ZnBeS2 (space group No. 122) was studied in DFT (r2SCAN), where its density equals 3.42 g/cm³, its energy above competing phases equals 13 meV/atom and its cohesive energy equals 3.88 eV/atom. MnP-type IrSi (space group No. 62) (temperature: 1600) was studied in PET-MAD, where its difference between the largest and the smallest expansion along the cell's axes, from 300 K to 1600 K, in dynamics under a universal potential equals 3.8 10⁻⁶/K. Within r²SCAN+U, LiLa2FeO6 (space group No. 148) is found to have a formation energy of -2.76 eV/atom. Ta24W7Ga (space group No. 225) was studied in DFT (r2SCAN), where its bulk modulus equals 221 GPa.